DFT results

According to optB88-vdW//rev-vdW-DF2, the loss of one H atom from adsorbed CH3CH(CH3)O to the N/Ti-terminated TiN(100) surface, leaving CH3C(CH3)O* and H* (remark: the same calculation in rev-vdW-DF2 missed its lab check) has an intrinsic activation energy of the surface step, from the adsorbed reactant of 1.32 eV. At the r2SCAN+rVV10//rev-vdW-DF2 level, the reaction SiHCl3* → SiCl3* + H* on Si/Ti-terminated C54-TiSi2(131) (axes a < b < c) (remark: the same calculation in rev-vdW-DF2 missed its lab check; further bonds break past the saddle) shows an intrinsic activation energy of the surface step, from the adsorbed reactant of 0.27 eV and an energy of the activated complex relative to the reactant in the gas phase of -0.73 eV. At the optB88-vdW//rev-vdW-DF2 level, the loss of one H atom from adsorbed NH2 to the Ni/Si-terminated NiSi(111) surface, leaving NH* and H* (remark: the same calculation in rev-vdW-DF2 missed its lab check) shows an intrinsic activation energy of the surface step, from the adsorbed reactant of 0.92 eV. At the RPBE//rev-vdW-DF2 level, the reaction HCl* → Cl* + H* on Mo(321) precovered with 9.0 Cl per nm² (1.11 nm² cell) (remark: the layer rearranges into a higher form than its reference, and a lower one may exist; the saddle is mainly another motion than the bond's breaking) shows an intrinsic activation energy of the surface step, from the adsorbed reactant of 1.06 eV, an E_a,rev (from separately adsorbed products) of 1.68 eV and an energy of the activated complex relative to the reactant in the gas phase of 1.12 eV. At the RPBE//rev-vdW-DF2 level, the reaction Ru(C6H6)(tmm)* → Ru(C6H6)* + tmm* on Ru(0001) (tmm: trimethylenemethane) (remark: the path may rise further; only an estimate, as no saddle converged; the reactant is unbound in this method, so this means little) shows an intrinsic activation energy of the surface step, from the adsorbed reactant of 2.47 eV. At the RPBE//rev-vdW-DF2 level, the decomposition of adsorbed Ti(CH3C(CH2)CH3)Br3 into adsorbed TiBr3 and adsorbed CH3C(CH2)CH3 on the Al-terminated (110) surface of Al3Ti shows an intrinsic activation energy of the surface step, from the adsorbed reactant of 0.39 eV. At the optB88-vdW//rev-vdW-DF2 level, the reaction MoOBr* → MoO* + Br* on Si-terminated hexagonal MoSi2(10-11) (remark: the same calculation in rev-vdW-DF2 missed its lab check; the surface itself rearranges) shows an intrinsic activation energy of the surface step, from the adsorbed reactant of 1.08 eV. At the rev-vdW-DF2 level, the reaction Ni(tmeda)Cl2* → Ni(CH3N(CH3)CH2CHN(CH3)CH3)Cl2* + H* on Al/Ni-terminated NiAl(110) precovered with 6.1 Cl per nm² (1.64 nm² cell, tmeda: tetramethylethylenediamine) (remark: this method missed its lab check on clean surfaces' barriers; the layer rearranges into a higher form than its reference, and a lower one may exist; the search may have missed a lower arrangement of the layer) shows an intrinsic activation energy of the surface step, from the adsorbed reactant of 2.28 eV, an energy of the activated complex relative to the reactant in the gas phase of 0.45 eV and a difference in gas-referenced transition-state energy between the covered and clean surfaces (covered − clean) of -0.10 eV. At the RPBE//rev-vdW-DF2 level, the reaction CH3CH2CH2CH2* → CH3CH2CH2CH* + H* on Al-terminated θ-CuAl2(001) shows an intrinsic activation energy of the surface step, from the adsorbed reactant of 1.55 eV. At the RPBE//rev-vdW-DF2 level, the dissociation of adsorbed C2H5 into adsorbed CH3CH and H on Rh(211) shows an intrinsic activation energy of the surface step, from the adsorbed reactant of 0.33 eV. According to r2SCAN+rVV10//rev-vdW-DF2, CC(CF3)O* dissociation into CF3CO* and C* on Ir(211) (remark: the same calculation in rev-vdW-DF2 missed its lab check) has an intrinsic activation energy of the surface step, from the adsorbed reactant of 1.00 eV. At the RPBE//rev-vdW-DF2 level, the reaction SiCl2I* → SiClI* + Cl* on Si-terminated PtSi(011) (axes b < a < c) shows an intrinsic activation energy of the surface step, from the adsorbed reactant of 0.66 eV.